formula  space group  case  method  VBM depth below vacuum [eV]
NaSO2Br (010)  P21/m  5.5 Å thick film  DFT-PBEsol  6.40
LaTeO4F (010)  C2/m  7.6 Å thick film  r²SCAN+D3(BJ)-ATM  7.72